Simulation summary

compound  symmetry  functional  V/N [Å3/atom]
TiKSe2  R3m  PET-OMat-S (machine-learned potential)  24.5